Calculated properties

DD-PBE0 run on O interstitial in amorphous In-Ga-Zn-O (In:Ga:Zn = 2:1:2) (remark: a learned potential made the glass; not checked against measurements; it may sooner change its charge at most sites; a lower hop is often missed) finished: standard deviation over sites of the lowest single-hop barrier (charge 0, the O-O bond passes to another pair of O) = 0.19 eV
HSE06 ΔSCF on r²SCAN geometries run on amorphous indium gallium zinc oxide with an atomic ratio of In:Ga:Zn = 1:2:1, Ga atom (neighbours O at 1.83, 1.83, 1.87 and 1.90 Å; nearest metal Ga at 3.10 Å), defect-free, quenched sample 5 (remark: not checked against measurements; a learned potential made the glass) finished: ΔEB(Ga 2p) with respect to the pristine-film Ga average = 0.20 eV
transition-state theory on r²SCAN+rVV10 run on OH-terminated α-cristobalite SiO2(101) with 4.9 OH nm⁻² as single silanols, reaction O-Ta(NMe2)4* + NH2 → O-Ta(NMe2)3(NMeCH2)* + NH3 (hydrogen abstraction by a radical; following O-H* + Ta(NMe2)5 → O-Ta(NMe2)4* + HNMe2; the grafted Ta is bonded to one O of the surface), 1.63 nm² cell (remark: not checked against measurements; depends by tenths of an eV on whether the radical is hydrogen-bonded; depends on whether the radical takes a hydrogen bond) finished: log10(r/s⁻¹) per free site from the gas at 1 Torr and 100 °C = 5.1, log10(r/s⁻¹) per free site from the gas at 1 Torr and 200 °C = 4.8, log10(r/s⁻¹) per free site from the gas at 1 Torr and 300 °C = 4.6, log10(r/s⁻¹) per free site from the gas at 1 Torr and 400 °C = 4.5
ωB97X-D3(BJ) run on gaseous Ru(CO)2(tBu-dad)⁻, doublet, anion of: dicarbonyl(1,4-di-tert-butyl-1,4-diazabutadiene)ruthenium finished: net Hirshfeld charge on the Ru atom = 0.11 e, Hirshfeld group charge per coordinated carbonyl = -0.31 e, Hirshfeld charge on the 1,4-di-tert-butyl-1,4-diazabutadiene ligand = -0.49 e, Hirshfeld spin population ρ_spin(Ru) = -0.04, spin population of each coordinated CO from Hirshfeld analysis = 0.06, Hirshfeld spin population on the 1,4-di-tert-butyl-1,4-diazabutadiene ligand = 0.92
rev-vdW-DF2//r²SCAN+rVV10 run on hydroxylated MgO(111), with 13.1 bridging OH per nm², after replacing 3.3 OH per nm² by Br, reaction OH(surface) + HBr(g) → Br(surface) + H2O(g), 0.92 nm² cell (remark: not checked against measurements) finished: mean reaction energy between zero coverage and this coverage = -0.06 eV, mean energy of reaction for raising the coverage from 1.1 per nm² to this value = 0.09 eV
r²SCAN-D4/SMD//B3LYP-D4 run on the aqueous cleavage of the Si-Si bond of Si(OH)-Si at a corner of a ten-atom cage cut from silicon and capped with H, as on a (111) face (a cluster model of silicon) by water (helped by H3PO4), 3 further explicit waters, etchant at 1 mol/L, an alternative to the lowest path found, associative path (remark: this method missed its lab check; the vibrations don't confirm a saddle) finished: activation free energy at 25 °C (largest rise from the reactants or any earlier minimum) = 110.3 kJ mol⁻¹
HISS run on gallium phosphide (GaP), Ti atom occupying a Ga lattice site (TiGa), net spin 1 μB at charge 0 and 2 μB at charge -1 (remark: such values missed their lab check) finished: reorganisation energy λ for q = 0, starting at the q = -1 equilibrium geometry = 0.12 eV, Huang–Rhys factor in charge state 0, starting from the geometry of charge state -1 = 4.2, energy of the effective phonon mode at charge 0, 1D configuration coordinate for the 0/-1 transition = 27 meV, reorganisation energy λ for q = -1, starting at the q = 0 equilibrium geometry = 0.12 eV, Huang–Rhys factor in charge state -1, starting from the geometry of charge state 0 = 4.1, energy of the effective phonon mode at charge -1, 1D configuration coordinate for the 0/-1 transition = 27 meV
r2SCAN meta-GGA run on amorphous In-Zn oxide (In:Zn = 1:2), O atom (bonded to 2 In and 2 Zn; 3.27 Å from the defect) at an O vacancy (charge +2; the missing O was bonded to 1 In and 3 Zn; nearest metals Zn at 2.0 Å, Zn at 2.1 Å, Zn at 2.5 Å, In at 2.8 Å and In at 2.9 Å) (remark: such values missed their lab check; a learned potential made the glass; includes a lasting rearrangement of the glass) finished: ¹⁷O C_Q = -1.82 MHz, quadrupolar asymmetry = 0.61
HISS run on O vacancy near the interface between amorphous Al2O3 and monolayer WSe2, Al2O3 on top, 5.5 Å into the amorphous Al2O3 from interface 2, at a site bonded to 3 Al, Fermi level at the VBM of monolayer WSe2, against O2 molecules (remark: one site in one model; includes a wider rearrangement of the stack; an unsure charge correction; a lower structure may be missing; not checked against measurements) finished: formation energy, charge state +2 = 3.11 eV
PBE0-D3(BJ)/SMD//B3LYP-D4 with 12 explicit outer waters run on aqueous-phase ligand substitution [Hg(H2O)6]²⁺ + C5H7O2⁻ → [Hg(C5H7O2)(H2O)3]⁺ + 3 H2O, ligand, in any protonation state: acetylacetonate (remark: the same calculation in ωB97M-V/SMD missed its lab check; the method's mean absolute error on like measurements is 3.3 log units) finished: log10 of the complex formation constant at 25 °C = 15.5
r2SCAN meta-GGA run on amorphous In-Ga oxide (In:Ga = 1:1), O atom (neighbours Ga at 1.84 Å (which has 2 O), Ga at 1.86 Å (4 O), In at 2.15 Å (6 O); 2.94 Å from the defect) at an O vacancy holding one H (charge 0; as H on metal; the missing O was bonded to 3 In and 1 Ga; nearest metals Ga at 1.7 Å, In at 2.2 Å, In at 2.7 Å, In at 2.8 Å and Ga at 3.5 Å) (remark: not checked against measurements; a learned potential made the glass; this form is never the stable one in HSE06) finished: A_iso(¹⁷O) = -73.8 MHz, principal value of A(¹⁷O) with the smallest magnitude = -64.0 MHz, principal ¹⁷O hyperfine coupling constant of intermediate magnitude = -64.4 MHz, principal ¹⁷O HFCC (largest in magnitude) = -93.0 MHz
HSE06 hybrid DFT run on HfSiO4 (I41/amd), P on Si's site next to interstitial H, charge -1, spin 1/2, about C1 symmetry, nucleus: H with 1 P at 1.40 Å, part of the defect, 1.4 Å from the atom with the most spin (remark: this charge is never the stable one) finished: smallest-magnitude principal value of the ¹H hyperfine tensor = 87.3 MHz, ¹H hyperfine parameter A2 (principal values ordered by magnitude) = 88.4 MHz, largest-magnitude principal value of the ¹H hyperfine tensor = 109 MHz
DFT (PBEsol) run on nitrogen-doped polar orthorhombic Hf0.5Zr0.5O2 (space group Pca2_1), N on 3.12% of anion sites, compensating V_O on 1.56% of O sites, (111) film at -2% biaxial strain, one quasi-random Hf16Zr16O61N2 cell, uniform polarization reversal with oxygen crossing the cation planes, through Pbcm (remark: the same calculation in r2SCAN+rVV10 missed its lab check; real films switch at far lower fields) finished: Ec,int from the path's maximum slope, forward direction = 18.2 MV/cm, homogeneous-switching coercive field from the path's steepest slope, backward = 18.3 MV/cm
RPBE on r²SCAN geometries run on amorphous Ta50N32O18 with one added Sb atom, relaxed from the largest voids, mean over sites (remark: the same calculation in r2SCAN missed its lab check; a learned potential made the glass; the glass settled further at some sites; single hops understate the barrier to diffusion) finished: lowest barrier for a single hop = 2.00 eV, E_sol at the TS of the minimum-barrier hop (vs. bulk Sb) = 3.58 eV
r2SCAN meta-GGA run on amorphous indium-zinc oxide (2:1 In:Zn), O atom (bonded to 3 In at 2.08 to 2.16 Å), defect-free, quenched sample 4 (remark: such values missed their lab check; a learned potential made the glass) finished: ¹⁷O C_Q = 5.08 MHz, quadrupolar asymmetry = 0.67
optB86b-vdW run on antiparallel bilayer of GaSe-type InS on ZrSe2 in AbC BaaB stacking, sites lettered from the bottom, anions in capitals, strained to a common lattice (remark: not checked against measurements) finished: ΔV (top vacuum − bottom vacuum) = -82.9 mV, interlayer shear mode frequency in the rigid-layer approximation = 12.4 cm-1, interlayer breathing mode frequency in the rigid-layer approximation = 28.2 cm-1
HSE06 at r²SCAN's lattice run on wurtzite BeO (P6_3mc), vacancy on the Be sublattice adjacent to a H interstitial defect (V_{Be}–H_{i}), charge 0, C1 symmetry, local vibrational mode: the only one, mainly a stretch of O-H finished: harmonic wavenumber = 3364 cm-1
r2SCAN meta-GGA run on gallium nitride (GaN), Fe atom occupying a Ga lattice site adjacent to a Li interstitial defect (Fe_{Ga}–Li_{i}), charge 0, Cs symmetry, local vibrational mode: the 4th highest of 6, mostly of atoms other than the defect's Li, in a phonon gap (remark: its lab check passed, but had no case like this) finished: harmonic wavenumber = 487 cm-1
optB88-vdW//rev-vdW-DF2 run on the reaction Ti(N(CH3)2)2(Cp)* → Ti(N(CH3)2)2* + (Cp)* on Si/Ti-terminated C54-TiSi2(131) (axes a < b < c) (remark: the same calculation in rev-vdW-DF2 missed its lab check) finished: ETS − EIS, with the adsorbed reactant as initial state = 2.01 eV
ωB97X-D3(BJ) run on the reactant complex of the gas-phase ligand exchange TiHI3 + AlH3 → TiH2I2 + AlH2I, singlet finished: Mayer bond index of the additional H–Al bond joining the two reactants = 0.57, q_Hirshfeld (first reactant fragment) = -0.19 e
TASK run on interstitial hydrogen near the interface of amorphous Al2O3 on (-201) β-Ga2O3, 4.7 Å into the amorphous Al2O3 from interface 1, bonded to 1 O at charge +1, bonded to 2 Al at charge -1 (remark: one site in one model; one charge is only metastable; its depth differs with its charge; the same calculation in HSE06 missed its lab check) finished: Fermi-level position of the +1/0 charge-state crossover above the β-Ga2O3 VBM = 6.43 eV, Fermi-level position of the +1/-1 charge-state crossover above the β-Ga2O3 VBM = 4.70 eV
LC-ωPBE-D3(BJ)/SMD//B3LYP-D4 run on aqueous cleavage of the Si-H bond of Si(CH3)3-H (a cluster model of hydrogen-rich SiC or SiCO) by HF, 3 further explicit waters, etchant at 1 mol/L, direct path with no adduct (remark: this method missed its lab check) finished: Gibbs free energy of the reactant complex relative to the separated reactants at 25 °C = 24.6 kJ mol⁻¹, Gibbs energy of activation Δ‡G from separated reactants (silicon–fluorine bond formation, silicon–hydrogen bond cleavage and 4 hydrogen transfers, T = 25 °C) = 131.3 kJ mol⁻¹, ΔGPC relative to isolated reactants (T = 25 °C) = -71.9 kJ mol⁻¹
r2SCAN meta-GGA run on a Si vacancy with added H near the interface of SiO2 on Si(001) (model 2), 2.7 Å into the Si from interface 1 (remark: one site in one model; includes a wider rearrangement of the stack; not checked against measurements) finished: E_bind (EF at Si VBM, relative to interstitial H at 7.0 Å depth in Si, positive = bound) = 1.68 eV, energy required to move the bound H to an interstitial site 7.0 Å into the Si when the Fermi level lies at mid-gap of Si = 2.05 eV, energy released on capture of an interstitial H atom from 7.0 Å inside the Si (EC − EF = 0 in Si) = 2.01 eV
r2SCAN meta-GGA run on amorphous gallium-zinc oxide (1:5 Ga:Zn), Ga atom (bonded to 4 O; 3.78 Å from the defect) at an O vacancy with one H 2.3 Å away (charge -1; as H on metal; the missing O was bonded to 1 Ga and 3 Zn; the metals nearest to the vacant site are Zn at 1.3 Å, Ga at 1.5 Å, Zn at 2.0 Å, Zn at 2.4 Å and Zn at 3.5 Å) (remark: not checked against measurements; a learned potential made the glass; metals trap two of the electrons, and in HSE06 such forms are almost never as stable as charge +1; without the cell's charged background, about 0.2 eV higher per unit of positive charge; with the core hole its sign may differ) finished: initial-state Ga 1s core-level shift (CLS) from the mean Ga binding energy in the defect-free film = 0.15 eV, Ga 1s binding energy shift without final-state effects, relative to the same atom in the absence of the defect = 0.23 eV